Computed values

Crystal; Method; Cell volume per atom [Å3/atom]
sulvanite-type Cu3VTe4; r²SCAN; 25.7